Calculated properties

r2SCAN+U run on inverse spinel NiAl2O4 (Imma), temperature: 300 (remark: without scattering by spins) finished: lattice thermal conductivity along the most conductive direction at 300 K (BTE, r2SCAN+U) = 39.40 W/(m K), average lattice thermal conductivity of the isotopically pure crystal at 300 K (BTE, r2SCAN+U) = 39.37 W/(m K), lattice thermal conductivity along the a axis at 300 K from the Boltzmann transport equation with r2SCAN+U = 39.40 W/(m K), b-axis κL at 300 K from the phonon BTE with r2SCAN+U = 38.37 W/(m K), c-axis lattice thermal conductivity at 300 K from the Boltzmann transport equation with r2SCAN+U = 37.53 W/(m K)
r2SCAN+U run on ScMo(BO3)2 (R-3), temperature: 300 (remark: without scattering by spins) finished: lattice thermal conductivity along the most conductive direction at 300 K (BTE, r2SCAN+U) = 24.64 W/(m K), average lattice thermal conductivity of the isotopically pure crystal at 300 K (BTE, r2SCAN+U) = 23.70 W/(m K), lattice thermal conductivity along the a axis at 300 K from the Boltzmann transport equation with r2SCAN+U = 24.64 W/(m K), b-axis κL at 300 K from the phonon BTE with r2SCAN+U = 24.64 W/(m K), c-axis lattice thermal conductivity at 300 K from the Boltzmann transport equation with r2SCAN+U = 19.07 W/(m K)
r2SCAN+U run on Mg3CoO4 (R-3m), temperature: 300 (remark: without scattering by spins) finished: lattice thermal conductivity along the most conductive direction at 300 K (BTE, r2SCAN+U) = 22.94 W/(m K), average lattice thermal conductivity of the isotopically pure crystal at 300 K (BTE, r2SCAN+U) = 21.30 W/(m K), lattice thermal conductivity along the a axis at 300 K from the Boltzmann transport equation with r2SCAN+U = 22.94 W/(m K), b-axis κL at 300 K from the phonon BTE with r2SCAN+U = 22.94 W/(m K), c-axis lattice thermal conductivity at 300 K from the Boltzmann transport equation with r2SCAN+U = 14.91 W/(m K)
r2SCAN+U run on V2SiO4 (Fd-3m), temperature: 300 (remark: without scattering by spins) finished: lattice thermal conductivity along the most conductive direction at 300 K (BTE, r2SCAN+U) = 42.46 W/(m K), average lattice thermal conductivity of the isotopically pure crystal at 300 K (BTE, r2SCAN+U) = 42.56 W/(m K), lattice thermal conductivity along the a axis at 300 K from the Boltzmann transport equation with r2SCAN+U = 42.46 W/(m K), b-axis κL at 300 K from the phonon BTE with r2SCAN+U = 42.46 W/(m K), c-axis lattice thermal conductivity at 300 K from the Boltzmann transport equation with r2SCAN+U = 42.46 W/(m K)
r2SCAN+U run on CdMnAlF7 (P21/m), temperature: 300 (remark: without scattering by spins) finished: lattice thermal conductivity along the most conductive direction at 300 K (BTE, r2SCAN+U) = 2.83 W/(m K), average lattice thermal conductivity of the isotopically pure crystal at 300 K (BTE, r2SCAN+U) = 2.15 W/(m K), lattice thermal conductivity along the a axis at 300 K from the Boltzmann transport equation with r2SCAN+U = 2.06 W/(m K), b-axis κL at 300 K from the phonon BTE with r2SCAN+U = 2.83 W/(m K), c-axis lattice thermal conductivity at 300 K from the Boltzmann transport equation with r2SCAN+U = 1.67 W/(m K)
r2SCAN+U run on MgMo2O7 (P21/c), temperature: 300 finished: lattice thermal conductivity along the most conductive direction at 300 K (BTE, r2SCAN+U) = 1.33 W/(m K), average lattice thermal conductivity of the isotopically pure crystal at 300 K (BTE, r2SCAN+U) = 1.08 W/(m K), Γ_4ph/Γ_total of heat-carrying phonons at 300 K (r2SCAN+U, BTE) = 39.9 %, phonon mean free path at 50% cumulative lattice thermal conductivity at 300 K (BTE, r2SCAN+U) = 1.8 nm, lattice thermal conductivity along the a axis at 300 K from the Boltzmann transport equation with r2SCAN+U = 1.33 W/(m K), b-axis κL at 300 K from the phonon BTE with r2SCAN+U = 1.20 W/(m K)
r2SCAN+U run on Ca2AgNi2V3O12 (I41/acd), temperature: 300 (remark: without scattering by spins) finished: lattice thermal conductivity along the most conductive direction at 300 K (BTE, r2SCAN+U) = 2.46 W/(m K), average lattice thermal conductivity of the isotopically pure crystal at 300 K (BTE, r2SCAN+U) = 2.40 W/(m K), lattice thermal conductivity along the a axis at 300 K from the Boltzmann transport equation with r2SCAN+U = 2.46 W/(m K), b-axis κL at 300 K from the phonon BTE with r2SCAN+U = 2.46 W/(m K), c-axis lattice thermal conductivity at 300 K from the Boltzmann transport equation with r2SCAN+U = 2.26 W/(m K)
r2SCAN+U run on Cu2MoO4 (P2/c), temperature: 300 finished: lattice thermal conductivity along the most conductive direction at 300 K (BTE, r2SCAN+U) = 6.85 W/(m K), average lattice thermal conductivity of the isotopically pure crystal at 300 K (BTE, r2SCAN+U) = 3.40 W/(m K), Γ_4ph/Γ_total of heat-carrying phonons at 300 K (r2SCAN+U, BTE) = 25.1 %, phonon mean free path at 50% cumulative lattice thermal conductivity at 300 K (BTE, r2SCAN+U) = 10.8 nm, lattice thermal conductivity along the a axis at 300 K from the Boltzmann transport equation with r2SCAN+U = 6.32 W/(m K), b-axis κL at 300 K from the phonon BTE with r2SCAN+U = 0.93 W/(m K)
r2SCAN+U run on ordered Rb0.5K0.5Ni2CoO6 (C2/m), temperature: 300 finished: lattice thermal conductivity along the most conductive direction at 300 K (BTE, r2SCAN+U) = 59.72 W/(m K), average lattice thermal conductivity of the isotopically pure crystal at 300 K (BTE, r2SCAN+U) = 40.37 W/(m K), Γ_4ph/Γ_total of heat-carrying phonons at 300 K (r2SCAN+U, BTE) = 7.4 %, phonon mean free path at 50% cumulative lattice thermal conductivity at 300 K (BTE, r2SCAN+U) = 43.4 nm, lattice thermal conductivity along the a axis at 300 K from the Boltzmann transport equation with r2SCAN+U = 59.72 W/(m K), b-axis κL at 300 K from the phonon BTE with r2SCAN+U = 51.38 W/(m K)
r2SCAN+U run on CuBe3AlO5 (P3m1), temperature: 300, grain: 20 finished: lattice thermal conductivity along the most conductive direction at 300 K (BTE, r2SCAN+U) = 110.59 W/(m K), average lattice thermal conductivity of the isotopically pure crystal at 300 K (BTE, r2SCAN+U) = 86.08 W/(m K), Γ_4ph/Γ_total of heat-carrying phonons at 300 K (r2SCAN+U, BTE) = 5.3 %, phonon mean free path at 50% cumulative lattice thermal conductivity at 300 K (BTE, r2SCAN+U) = 49.6 nm, lattice thermal conductivity along the a axis at 300 K from the Boltzmann transport equation with r2SCAN+U = 110.59 W/(m K), b-axis κL at 300 K from the phonon BTE with r2SCAN+U = 110.59 W/(m K)
r2SCAN+U run on TiO2(H), temperature: 300 finished: lattice thermal conductivity along the most conductive direction at 300 K (BTE, r2SCAN+U) = 9.17 W/(m K), average lattice thermal conductivity of the isotopically pure crystal at 300 K (BTE, r2SCAN+U) = 6.06 W/(m K), Γ_4ph/Γ_total of heat-carrying phonons at 300 K (r2SCAN+U, BTE) = 13.7 %, phonon mean free path at 50% cumulative lattice thermal conductivity at 300 K (BTE, r2SCAN+U) = 32.4 nm, lattice thermal conductivity along the a axis at 300 K from the Boltzmann transport equation with r2SCAN+U = 4.49 W/(m K), b-axis κL at 300 K from the phonon BTE with r2SCAN+U = 4.49 W/(m K) [experiment: TiO2 (phase not stated): thermal conductivity 9 W/(m K) (in the basal plane, 273 K)]
r2SCAN+U run on Tl4TiSnO6 (Pmn21), temperature: 300 finished: lattice thermal conductivity along the most conductive direction at 300 K (BTE, r2SCAN+U) = 1.31 W/(m K), average lattice thermal conductivity of the isotopically pure crystal at 300 K (BTE, r2SCAN+U) = 0.87 W/(m K), Γ_4ph/Γ_total of heat-carrying phonons at 300 K (r2SCAN+U, BTE) = 21.2 %, phonon mean free path at 50% cumulative lattice thermal conductivity at 300 K (BTE, r2SCAN+U) = 5.1 nm, lattice thermal conductivity along the a axis at 300 K from the Boltzmann transport equation with r2SCAN+U = 1.31 W/(m K), b-axis κL at 300 K from the phonon BTE with r2SCAN+U = 0.57 W/(m K)